Simulation summary

With ωB97M-V//ωB97X-D3(BJ), we obtain for the gas-phase dissociation Ni(CO)2(NMe3)⁺ → Ni(CO)(NMe3)⁺ + CO (remark: not checked against measurements; far from the other functionals; the double hybrid and the other functionals disagree) an energy of dissociation at 0 K of 0.81 eV.
Calculations on Al_Rh at the ISF on the (111) plane in metallic rhodium [Fm-3m] with r2SCAN meta-GGA (remark: this method missed its lab check) yield a change in fault energy per 1% of sites, estimated for a dilute random solid solution of -11.9 mJ/m².
With transition-state theory on ωB97M-V//r2SCAN+rVV10, we obtain for the reaction N-H* + Si(nPr)Cl3 → N-Si(nPr)Cl2* + HCl (first ligand exchange) on NH2/NH-terminated β-Si3N4(0001) (6.0 NH2 nm⁻², 6.0 NH nm⁻²) (A = 1.50 nm² per surface cell) (remark: r2SCAN+rVV10 missed its lab check on barriers) a log10 of the rate in s⁻¹ per unoccupied site for gas-phase reactant at 1 Torr crossing the barrier at 100 °C of -1.6, a log10 of the rate in s⁻¹ per unoccupied site for gas-phase reactant at 1 Torr crossing the barrier at 200 °C of -1.4, a log10 of the rate in s⁻¹ per unoccupied site for gas-phase reactant at 1 Torr crossing the barrier at 300 °C of -1.3, a log10 of the rate in s⁻¹ per unoccupied site for gas-phase reactant at 1 Torr crossing the barrier at 400 °C of -1.2, a log10 k_ads→TS (k in s⁻¹) at 100 °C of 4.4 and a log10 k_ads→TS (k in s⁻¹) at 200 °C of 6.0.
Calculations on the Σ9 (221)[1-10] symmetric tilt grain boundary in rock-salt TiN with DFT (PBEsol) (remark: not checked against measurements) yield a work of separation of the interface of 3.30 J/m^2.
Calculations on the gas-phase reaction Si(OCH3)3(CH2CH2CH3) + SiF(OH)(OSiH3)2 → Si(OCH3)2(CH2CH2CH3)(OSiF(OSiH3)2) + CH3OH (second reactant: a molecular model of a silanol beside a fluoride; surface modeled: silica) with transition-state theory with Eckart tunneling on PBE0-D3(BJ)//ωB97X-D3(BJ) (remark: not checked against measurements) yield a log10 k at 100 °C (high-pressure limit, k in cm³ molecule⁻¹ s⁻¹) of -26.6, a log10 k at 200 °C (high-pressure limit, k in cm³ molecule⁻¹ s⁻¹) of -24.9, a log10 k at 300 °C (high-pressure limit, k in cm³ molecule⁻¹ s⁻¹) of -23.8 and a log10 k at 400 °C (high-pressure limit, k in cm³ molecule⁻¹ s⁻¹) of -22.9.
With r2SCAN meta-GGA, we obtain for WY3B7 [Cmcm] (at the r2SCAN equilibrium geometry, lattice constants ordered a < c < b) a ballistic conductance per unit area across the (111) plane of 0.126 ×10¹⁵ S/m².
Calculations on gas-phase abstraction from ReF6 by SiH3 to form ReF5 and SiH3F with ωB97X-D3(BJ) yield an entropy of reaction at 298 K and 1 bar of 11.1 J/(mol K) and a vibrational zero-point term in ΔrH of 11.0 kJ mol⁻¹.
Calculations on the solute Mo on the (0001) surface of Ru [P63/mmc] (unreconstructed, with the B step (close-packed, with a triangular microfacet), on the vicinal (01-19) surface with terraces 10.5 Å wide on average, between A and B steps in turn, one Mo per 8.1 Å of step, with Mo as an adatom on the terrace, in an hcp hollow) with DFT (PBEsol) (remark: converged only to about 0.04 eV) yield a ΔΦ relative to the clean surface of -0.29 eV.
Calculations on the etch step CHF3(g) → CHF2 (on 1 Cu) + F (on 3 Cu) (CHF3 breaking its C-F bond) on bare Cu(100) (1.01 nm² cell) with r2SCAN+rVV10 yield a Bader charge of the reacting C at the TS of 1.47 e and a Bader charge of the reacting F at the TS of -0.70 e.
With r2SCAN-D4//ωB97X-D3(BJ), we obtain for the product complex of the vapor-phase ligand redistribution MoOF4 + BH3 → MoH(O)F3 + BH2F (calculated as a singlet) (remark: not checked against measurements) a H − H(separated reactants) at 298 K of -55.4 kJ mol⁻¹.
With HSE06-D3(BJ)//r2SCAN+rVV10, we obtain for the reaction Al(OCH3)2* + F* → Al vacancy + AlF(OCH3)2(g) at a top Al atom (originally bonded to 2 O and 2 F) on amorphous-phase Al2O3, θ(F) = 7.2 nm⁻² (surface area of 1.11 nm² per cell) (remark: not checked against measurements; one patch of a glass that a learned potential made; the surface is metastable, as it has a lower form) a desorption energy (E_des) of the etch product of 3.66 eV.
With ωB97M-V//ωB97X-D3(BJ), we obtain for the gas-phase dissociative electron attachment e⁻ + CH2FCF3 → CF3 + CH2F⁻ (parent molecule: 1,1,1,2-tetrafluoroethane) (remark: not checked against measurements) a thermochemical reaction threshold ΔE(0 K) of 3.98 eV.
With optB88-vdW//rev-vdW-DF2, we obtain for Al(CH3)I* → Al(CH3)* + I* on the Al-terminated Al3Ta(110) surface (remark: this method puts whole depositions too far uphill) a ΔrE for separately adsorbed species of 0.34 eV.
With TASK on r2SCAN geometries, we obtain for InAs (F-43m) at a substitutional Be doping level of 5.6×10²⁰ cm⁻³ (In-site dopant fraction x = 3.12%) (periodic impurity array (q = 0), undoped r2SCAN+rVV10 latt. params., w/o SOC) (remark: not checked against measurements) a calculated undoped band-gap energy Eg0 of 0.654 eV.
With ωB97M(2)//PBE0-D3(BJ), we obtain for the gas-phase reaction SiHF3 → SiF3 + H (remark: not checked against measurements) a ΔrH(298 K) of 419.0 kJ mol⁻¹.
With HSE06 hybrid DFT, we obtain for wurtzite Zn0.67Mg0.33O with Li on 8.33% of the cation sites and compensating vacancies on 4.17% of the O sites (stress-free, one quasi-random Zn28Mg16Li4O46 cell) (remark: not checked against measurements) a square of the thickness-mode electromechanical coupling factor kt of 13.1 %.
With HSE06 hybrid DFT, we obtain for a Si dangling bond (backed by two Si and one Ge) near the interface of nitrided SiO2 on Si0.75Ge0.25(110) strained to Si (1.0 Å into the Si0.75Ge0.25 from interface 2) (remark: one site in one model) a total spin magnetic moment (q = 0) of 1 μ_B, a length of the shortest bond formed by the Si atom, with Si, in the 0 charge state of 2.322 angstrom, an IAO charge of the Si atom, charge state 0 of -0.06 e and a maximum Hirshfeld spin moment on a single atom (Si), charge state 0 of 0.57 μ_B.
With HSE06 (partly with r2SCAN force constants) + T-matrix and Boltzmann transport, we obtain for an As_O center in monoclinic gallia (threefold-coordinated O site with two tetrahedral Ga neighbors, +1 charge state, free-carrier scattering neglected, defect concentration 1×10²⁰ cm⁻³, directionally averaged) (remark: the same calculation in r2SCAN missed its lab check on dopants that give free carriers; the defect's scattering is probably a little low) a lattice thermal conductivity κL at 300 K including only the force-constant perturbation of the defect of 12.7 W/mK.
Calculations on the etch step (*Si)2GeF2 + HF(g) → (*Si)GeF3 + *SiH (HF breaking the Ge-Si back bond; once the site has reacted with 1 F2) on 2×1-reconstructed Si0.5Ge0.5(100) surface, one F per dimer atom (one Ge at the site coordinated before the step to F at 1.72 and 1.77 Å and Si at 2.39 and 2.40 Å, 1.22 nm² simulation cell) with r2SCAN+rVV10 (remark: one random arrangement of the alloy) yield a germanium-fluorine distance in the transition-state geometry, for the bond that forms of 1.92 angstrom, a silicon-hydrogen distance in the transition-state geometry, for the bond that forms of 1.83 angstrom, a F-H separation at the saddle point (bond broken in the reaction) of 1.14 angstrom, a Ge-Si separation at the saddle point (bond broken in the reaction) of 3.01 angstrom and a lower bound on ν‡, the imaginary frequency at the saddle point of 748 cm⁻¹.
Calculations on H interstitial in amorphous In-Ga-Zn-O (In:Ga:Zn = 3:1:2) (168-atom model no. 2) with HSE06 + transition-state theory with r2SCAN prefactors (remark: a learned potential made the glass; the activation energy is too high, to judge by measurements; the highest saddle's energy is only estimated) yield a log10 of the defect diffusion coefficient in cm²/s for charge state +1 at 100 °C of -22.1, a log10 of the defect diffusion coefficient in cm²/s for charge state +1 at 200 °C of -17.6, a log10 of the defect diffusion coefficient in cm²/s for charge state +1 at 300 °C of -14.7 and a log10 of the defect diffusion coefficient in cm²/s for charge state +1 at 400 °C of -12.7.
Calculations on the Si–H bond-breaking reaction of SiH(SiH3)2–H, a cluster model for Si, with F⁻(aq) (1 M etchant, 2 more waters treated explicitly, associative channel) with LC-ωPBE-D3(BJ)/SMD//B3LYP-D4 (remark: this method missed its lab check; the change with temperature is unreliable) yield a log10(k_Eyring/s⁻¹) per bond at 80 °C with 1 mol/L etchant of -5.7.
With DFT (PBEsol), we obtain for P42/nmc ZrO2 in which silicon atoms grouped on neighbouring sites replace 12.5% of the host cations (supercell of Zr28Si4O64, σij = 0 for all components) (remark: the same calculation in r2SCAN+rVV10 missed its lab check; the tetragonal cell is distorted, and is tetragonal only on average) an average clamped static dielectric constant of 36.2, a lowest eigenvalue of the clamped static dielectric tensor of 22.2, a median principal value of the static relative permittivity tensor, constant strain of 36.9 and a highest principal static relative permittivity at constant strain of 49.5.
Calculations on interstitial B in Ta3N5 [Cmcm] with DD-RSH-CAM + a hydrogenic model with r2SCAN's band mass (remark: a lower state may be missing; this method missed its lab check) yield a (+3/+2) defect level above the top of the valence band of 2.27 eV, a (+3/+2) defect level below the bottom of the conduction band of 0.03 eV, a (+2/+1) defect level above the top of the valence band of 2.29 eV, a (+2/+1) defect level below the bottom of the conduction band of 0.01 eV, a (+1/0) defect level above the top of the valence band of 2.30 eV and a (+1/0) defect level below the bottom of the conduction band of 0.00 eV.
Calculations on C6H6* dissociation to cyclo[CCHCHCHCHCH]* and H* over Co(0001) with harmonic transition-state theory on rev-vdW-DF2 (remark: this method missed its lab check on barriers) yield a log10 of the forward rate constant in s⁻¹ at 200 °C of 3.8, a log10 of the forward rate constant in s⁻¹ at 300 °C of 5.4, a log10 of the forward rate constant in s⁻¹ at 400 °C of 6.6, a log10 of the reverse reaction rate per site in s⁻¹ at unit coverages and 300 °C of 9.8 and a log10 of the reaction probability per incident gas molecule at 300 °C of 0.0.
Calculations on Ir(CH2CHCH2)(CO)3(ads) → Ir(CH2CHCH2)(CO)2(ads) + CO(ads) on mixed-terminated (Al/Ir) IrAl(110) with harmonic transition-state theory on r2SCAN+rVV10//rev-vdW-DF2 (remark: the same calculation in rev-vdW-DF2 missed its lab check on barriers) yield a log10 of the forward rate constant in s⁻¹ at 200 °C of 7.8, a log10 of the forward rate constant in s⁻¹ at 300 °C of 8.7, a log10 of the forward rate constant in s⁻¹ at 400 °C of 9.3, a log10 of the reverse reaction rate per site in s⁻¹ at unit coverages and 300 °C of -0.7 and a log10 of the reaction probability per incident gas molecule at 300 °C of 0.0.
With LC-ωPBE-D3(BJ)/SMD//B3LYP-D4, we obtain for the aqueous cleavage of the Si-O bond of Si(OH)2(O⁻)-OSiH3 (a cluster model of SiO2 in an alkali) by water (helped by H3PO4) (1 M etchant, 3 more waters treated explicitly, associative channel) (remark: this method missed its lab check; in ωB97M-V/SMD it lies below a neighboring minimum, so is no barrier from that side) a ΔG‡(TS2, H transfer) measured from the separated reactants at 25 °C of -9.9 kJ mol⁻¹ and a TS3 free energy referenced to the free reactants (H transfer, 25 °C) of -8.8 kJ mol⁻¹.
Calculations on MgO in the rock-salt structure with Be occupying 4 of the 16 Mg sites in the cell (1 SQS cell, (001) film, biax. strain -2%, sp. gr. P1, apc ≤ bpc) with PBEsol on r2SCAN+rVV10 geometries (remark: not checked against measurements) yield a mean Z*aa(O) of -1.94 e, a bb component of the Born effective charge tensor averaged over O sites of -1.95 e and a mean O Born charge Z* parallel to the c axis of -1.95 e.
With a collision-limit estimate on ωB97M(2)//PBE0-D3(BJ), we obtain for the gas-phase reaction Ru(hfac)2(CO)2 → Ru(hfac)2(CO) + CO (hfac: hexafluoroacetylacetonato) (remark: not checked against measurements) an upper limit of log10 k∞ (k∞ in s⁻¹) at 200 °C of -1.9, an upper limit of log10 k∞ (k∞ in s⁻¹) at 300 °C of 1.6 and an upper limit of log10 k∞ (k∞ in s⁻¹) at 400 °C of 4.0.
Calculations on a surface Al atom (bonded to 6 Ni and 2 Al, and to N of the adsorbate; 0.4 Å above the adsorbate-free surface's top heavy atom; one of 2 alike) beside intact adsorbed Hf(NMe2)4 on bare NiAl(110) (coverage 1.08 per nm²) with PBEsol ΔSCF on r2SCAN+rVV10 geometries (remark: its lab check passed, but had no case like this; its calibration, in a metal, may not carry over) yield an Al 2p3/2 core-electron binding energy (CEBE) from EF on a scale anchored to one measured line of 72.66 eV.
Calculations on a surface O atom (bonded to H and 2 La; accepting an H bond from O; level with the surface's top heavy atom) of hydroxylated h-La2O3(0001) with 10.0 OH nm⁻² with r2SCAN ΔSCF on r2SCAN+rVV10 geometries (remark: its lab check passed, but had no case like this; one of several forms of this termination; the surface is metastable, as it has a lower form; the substrate's O line converged slowly) yield an O 1s core-level shift excluding final-state screening, relative to the same line of the substrate of 0.72 eV.
Calculations on the reaction Mg* + 2 F* + 2 Sn(acac)2(g) → Mg vacancy + Mg(acac)2(g) + 2 SnF(acac)(g) at a top Mg atom (originally bonded to 5 F) on (110) MgF2 surface (surface area of 1.58 nm² per cell) with ωB97M-V//r2SCAN+rVV10 (remark: r2SCAN+rVV10 missed its lab check on which materials etch) yield an energy change of the overall reaction per etched atom of 4.02 eV.
With r2SCAN ΔSCF, we obtain for an In atom (with a share of the trapped electrons; neighbours O at 2.16, 2.20, 2.25, 2.27 and 2.28 Å; nearest metal Ga at 2.98 Å; 1.94 Å from the defect) at an O vacancy (charge 0; the missing O was bonded to 2 In and 2 Zn; nearest metals Zn at 1.6 Å, Zn at 1.7 Å, In at 1.9 Å, In at 2.6 Å and Ga at 3.4 Å) in amorphous InGaZnO_x (In/Ga/Zn molar ratio 2/1/2) (remark: not checked against measurements; a learned potential made the glass) an In 3d core-level shift (CLS) from the mean In binding energy in the pristine film of -0.17 eV.